Computed values

With r2SCAN meta-GGA, we obtain for trigonal Na4Ca2N (sodium calcium nitride) in P-3m1, No. 164 a r2SCAN electron-phonon resistivity at 300 K in the lowest-resistivity direction of 3.67 μΩ·cm, a resistivity anisotropy ρ_max/ρ_min (r2SCAN) of 34.71, a r2SCAN electron-phonon resistivity at 77 K in the Ziman approximation of 0.96 μΩ·cm, a r2SCAN relative temperature coefficient of the electron-phonon resistivity, d(ln ρ)/dT, at 300 K of 0.360 % per K, an electron transport lifetime τtr at 300 K (Drude model, r2SCAN) of 45.4 fs and an intraband plasma energy at the r2SCAN level of 4.45 eV. With r2SCAN meta-GGA, we obtain for RbZnCl3 in Cmcm a net magnetic moment μ of 0.0 Bohr magnetons per atom. Calculations on tetragonal Pt3Ag2CdH2 (platinum silver cadmium hydride) in P4/mmm, No. 123 with GGA-PBEsol yield a calculated energy gap of 0.0 eV. Calculations on cubic Sn2Ag3Ge3As6 in I-43m, No. 217 with r2SCAN meta-GGA yield a shear modulus of 31 GPa and a tensile modulus of 78 GPa. Calculations on chalcopyrite-ordered In0.5Ga0.5As with HSE06 hybrid DFT yield a net magnetic moment μ of 0.0 Bohr magnetons per atom. With HSE06, on the structure from r2SCAN+rVV10, of the electrons alone, at long wavelengths, we obtain for HgWAsPSe2 in P3m1 a HSE06-calculated refractive-index anisotropy Δn of 1.176 and a refractive index from the HSE06 hybrid functional of 3.669. Calculations on the (113) facet of tetragonal ZnSnN2 (zinc tin nitride) in P-4m2, No. 115 with r2SCAN meta-GGA yield a specific surface energy of 1.9 J/m2. With a learned potential, harmonic, on a structure that the potential relaxed and DFT didn't, we obtain for NaMnVO4 in R-3 a lowest zone-center optical phonon frequency (MLIP, imaginary shown as negative) of 87 cm⁻¹, a ML-potential frequency of the top Gamma-point phonon excluding the LO shift of 982 cm⁻¹, a lowest cell-doubling zone-boundary phonon frequency (MLIP, imaginary modes shown as negative) of 33 cm⁻¹, a MLIP minimum phonon frequency ω_min (negative if imaginary, otherwise 0) of 0 cm⁻¹, a maximum phonon frequency (machine-learning potential) of 985 cm⁻¹ and an average vibrational frequency calculated with a machine-learned force field of 345 cm⁻¹. With r2SCAN meta-GGA, we obtain for rhombohedral YIrN2 (yttrium iridium nitride) in R-3m, No. 166 a formation energy from the elements of -0.8 eV/atom. Calculations on BeW6O12 in R-3 with r2SCAN meta-GGA yield a formation energy from the elements of -2.1 eV/atom. Calculations on hexagonal ordered W0.5Mo0.5S2 in P-6m2, No. 187 (carriers: holes) with PBEsol, with HSE06's band energies yield a relative contribution of acoustic modes to the resistivity of holes, to the nearest 5% of 80 % and a hole density-of-states effective mass (HSE06 bands) of 0.60 mₑ. Calculations on a (20-1)-oriented monoclinic intermetallic Ag3In8Ga surface in C2, No. 5 with r2SCAN meta-GGA yield a specific surface energy of 0.6 J/m2. With r2SCAN meta-GGA, we obtain for hexagonal intermetallic MgAl2 in P63/mmc, No. 194 a ρ of 2.37 g/cm³, a decomposition energy ΔEd (compound minus competing phases) of -2 meV per atom, a cohesive energy of the solid of 2.98 eV/atom and a total DOS at the Fermi energy of 0.37 per eV per atom. Calculations on monoclinic FeMgCaLiO4 in P21/m, No. 11 with r2SCAN+U+rVV10 yield a largest atomic magnetic moment of 3.81 Bohr magnetons, a saturation magnetisation μ_0M_s of 0.00 T and an energy gain of the FM state over the most stable alternative spin configuration of -85 meV per magnetic atom. With GGA-PBEsol, we obtain for η-Pd2Zr4O a formation energy from the elements of -1.2 eV/atom. With r2SCAN+U, we obtain for cubic Na6Fe3P4O16 in I-43d, No. 220 an average volume per atom of 14 Å3/atom. Calculations on the (101) surface of AuVO3 in Imma with r2SCAN meta-GGA yield a specific surface energy of 0.3 J/m2. Calculations on orthorhombic ordered W0.5Mo0.5O2 in Cmmm, No. 65 (temperature: 300) with Boltzmann equation in r2SCAN+U (remark: without scattering by spins) yield a r2SCAN+U direction-averaged lattice thermal conductivity κL at 300 K of 40.1 W/m·K, a lattice thermal conductivity along the least conductive direction at 300 K (BTE, r2SCAN+U) of 25.46 W/m·K and a κL,max/κL,min at 300 K from the r²SCAN+U phonon BTE of 2.64. With GGA-PBEsol, we obtain for cubic intermetallic LiDy2Rh in Fm-3m, No. 225 (remark: 4f moments left out) a net magnetic moment μ of 0.0 Bohr magnetons per atom. Calculations on tetragonal Mg19Zn8N18 (magnesium zinc nitride) in I4/mmm, No. 139 with Meep, on r2SCAN with the gap of HSE06 yield an ER of the wire-grid polarizer (WGP) at 193 nm of 58.5 dB and a TM transmittance of the wire-grid polarizer at 193 nm of 28 %. With r2SCAN+rVV10, we obtain for monoclinic YAsO3 in P21/c, No. 14 an average volume per atom of 13 Å3/atom. Calculations on rhombohedral LuAgZn2Te4 (lutetium silver zinc telluride) in R3m, No. 160 with r2SCAN+rVV10 yield a bulk modulus B0 of 51 GPa. Calculations on Ag6Mg3Ge4O12 in C2/m with r2SCAN meta-GGA yield an absolute reflectance anisotropy between polarizations at 633 nm of 54 points, an average interband ε2 from 800 to 2500 nm of 0.0, a volume-normalized absorption cross-section of a small spherical particle in water, averaged over λ = 700–1350 nm of 36.5 μm² per μm³ and a volume-normalized absorption cross-section of a small spherical particle in water, averaged over λ = 400–700 nm of 4.8 μm² per μm³. Calculations on orthorhombic Ag2PdPtS4 (silver palladium platinum sulfide) in Pbam, No. 55 with r2SCAN meta-GGA yield a bulk modulus B0 of 75 GPa.